{"compound": "the gas-phase protolysis SiClF2CH3 + HF → SiClF3 + CH4", "method": "ωB97M-V//ωB97X-D3(BJ)", "Eckart tunneling correction factor for the highest transition state at 100 °C": 2, "Eckart tunneling correction factor for the highest transition state at 200 °C": 1.5, "Eckart tunneling correction factor for the highest transition state at 300 °C": 1.3, "Eckart tunneling correction factor for the highest transition state at 400 °C": 1.2}
{"compound": "the gas-phase ligand exchange TiBr4 + TiCl4 → TiBr3Cl + TiBrCl3", "method": "ωB97M-V//ωB97X-D3(BJ)", "Eckart tunneling correction factor for the highest transition state at 100 °C": 1, "Eckart tunneling correction factor for the highest transition state at 200 °C": 1, "Eckart tunneling correction factor for the highest transition state at 300 °C": 1, "Eckart tunneling correction factor for the highest transition state at 400 °C": 1}
{"compound": "gas-phase protolysis Ti(CH3)2Cp2 + HI → Ti(CH3)Cp2I + CH4", "method": "ωB97M-V//ωB97X-D3(BJ)", "Eckart tunneling correction factor for the highest transition state at 100 °C": 1.5, "Eckart tunneling correction factor for the highest transition state at 200 °C": 1.3, "Eckart tunneling correction factor for the highest transition state at 300 °C": 1.2, "Eckart tunneling correction factor for the highest transition state at 400 °C": 1.1}
{"compound": "bimolecular gas-phase exchange TaH2I3 + SiH4 → TaH3I2 + SiH3I", "method": "ωB97M-V//ωB97X-D3(BJ)", "Eckart tunneling correction factor for the highest transition state at 100 °C": 1, "Eckart tunneling correction factor for the highest transition state at 200 °C": 1, "Eckart tunneling correction factor for the highest transition state at 300 °C": 1, "Eckart tunneling correction factor for the highest transition state at 400 °C": 1}
{"compound": "the gas-phase protolysis Ti(OH)3Br + H2O → Ti(OH)4 + HBr", "method": "ωB97M-V//ωB97X-D3(BJ)", "Eckart tunneling correction factor for the highest transition state at 100 °C": 1, "Eckart tunneling correction factor for the highest transition state at 200 °C": 1, "Eckart tunneling correction factor for the highest transition state at 300 °C": 1, "Eckart tunneling correction factor for the highest transition state at 400 °C": 1}
{"compound": "vapor-phase oxidative addition (OA) step RuCl2(CO)2 + CH3CH2I → Ru(C2H5)Cl2I(CO)2", "method": "ωB97M-V//ωB97X-D3(BJ)", "Eckart tunneling correction factor for the highest transition state at 100 °C": 1, "Eckart tunneling correction factor for the highest transition state at 200 °C": 1, "Eckart tunneling correction factor for the highest transition state at 300 °C": 1, "Eckart tunneling correction factor for the highest transition state at 400 °C": 1}
{"compound": "gas-phase protolysis Pt(MeCp)(CH3)I2 + HI → Pt(MeCp)I3 + CH4", "method": "ωB97M-V//ωB97X-D3(BJ)", "Eckart tunneling correction factor for the highest transition state at 100 °C": 1.7, "Eckart tunneling correction factor for the highest transition state at 200 °C": 1.4, "Eckart tunneling correction factor for the highest transition state at 300 °C": 1.2, "Eckart tunneling correction factor for the highest transition state at 400 °C": 1.2}
{"compound": "abstraction reaction CH3 + Cu(Me-amd) → CH4 + Cu(CH3NC(CH2)NCH3) (gas phase)", "system": "Me-amd: N,N'-dimethylacetamidinate", "method": "ωB97M-V//ωB97X-D3(BJ)", "Eckart tunneling correction factor for the highest transition state at 100 °C": 9.4, "Eckart tunneling correction factor for the highest transition state at 200 °C": 3.7, "Eckart tunneling correction factor for the highest transition state at 300 °C": 2.4, "Eckart tunneling correction factor for the highest transition state at 400 °C": 1.9}
{"compound": "gas-phase protolysis SiH(CH3)3 + CH3C(O)OH → SiH(CH3)2(OC(CH3)(O)) + CH4", "method": "ωB97M-V//ωB97X-D3(BJ)", "Eckart tunneling correction factor for the highest transition state at 100 °C": 3.3, "Eckart tunneling correction factor for the highest transition state at 200 °C": 2, "Eckart tunneling correction factor for the highest transition state at 300 °C": 1.6, "Eckart tunneling correction factor for the highest transition state at 400 °C": 1.4}
{"compound": "reaction of ReF6 with N2H4 to form Re(NH2NH)F5 and HF in the gas phase", "method": "ωB97M-V//ωB97X-D3(BJ)", "Eckart tunneling correction factor for the highest transition state at 100 °C": 1.7, "Eckart tunneling correction factor for the highest transition state at 200 °C": 1.4, "Eckart tunneling correction factor for the highest transition state at 300 °C": 1.3, "Eckart tunneling correction factor for the highest transition state at 400 °C": 1.2}
{"compound": "reaction of MoCl4F with HF to form MoCl3F2 and HCl in the gas phase", "method": "ωB97M-V//ωB97X-D3(BJ)", "Eckart tunneling correction factor for the highest transition state at 100 °C": 1.3, "Eckart tunneling correction factor for the highest transition state at 200 °C": 1.2, "Eckart tunneling correction factor for the highest transition state at 300 °C": 1.1, "Eckart tunneling correction factor for the highest transition state at 400 °C": 1.1}
{"compound": "vapor-phase oxidative addition (OA) step Ir(CH2CHCH2)(CO)3 + CH3CH2I → Ir(CH2CHCH2)(C2H5)I(CO)3", "method": "ωB97M-V//ωB97X-D3(BJ)", "Eckart tunneling correction factor for the highest transition state at 100 °C": 1.1, "Eckart tunneling correction factor for the highest transition state at 200 °C": 1.1, "Eckart tunneling correction factor for the highest transition state at 300 °C": 1.1, "Eckart tunneling correction factor for the highest transition state at 400 °C": 1}
{"compound": "addition channel of the gas-phase MoOCl4 + HF reaction leading to Mo(OH)Cl4F", "method": "ωB97M-V//ωB97X-D3(BJ)", "Eckart tunneling correction factor for the highest transition state at 100 °C": 1.9, "Eckart tunneling correction factor for the highest transition state at 200 °C": 1.5, "Eckart tunneling correction factor for the highest transition state at 300 °C": 1.3, "Eckart tunneling correction factor for the highest transition state at 400 °C": 1.2}
{"compound": "gas-phase abstraction Pt(CH3)2(cod) + NH2 → Pt(CH2)(CH3)(cod) + NH3", "system": "cod: 1,5-cyclooctadiene", "method": "ωB97M-V//ωB97X-D3(BJ)", "Eckart tunneling correction factor for the highest transition state at 100 °C": 4.9, "Eckart tunneling correction factor for the highest transition state at 200 °C": 2.7, "Eckart tunneling correction factor for the highest transition state at 300 °C": 2, "Eckart tunneling correction factor for the highest transition state at 400 °C": 1.7}
{"compound": "reaction of MoO2(CH3O)Cl with CH3OH to form MoO2(CH3O)2 and HCl in the gas phase", "method": "ωB97M-V//ωB97X-D3(BJ)", "Eckart tunneling correction factor for the highest transition state at 100 °C": 1.3, "Eckart tunneling correction factor for the highest transition state at 200 °C": 1.2, "Eckart tunneling correction factor for the highest transition state at 300 °C": 1.1, "Eckart tunneling correction factor for the highest transition state at 400 °C": 1.1}
{"compound": "the gas-phase protolysis SiH3N(CH3)2 + (CH3)3CNH2 → SiH2(N(CH3)2)(NHC(CH3)3) + H2", "method": "ωB97M-V//ωB97X-D3(BJ)", "Eckart tunneling correction factor for the highest transition state at 100 °C": 5.9, "Eckart tunneling correction factor for the highest transition state at 200 °C": 2.6, "Eckart tunneling correction factor for the highest transition state at 300 °C": 1.9, "Eckart tunneling correction factor for the highest transition state at 400 °C": 1.5}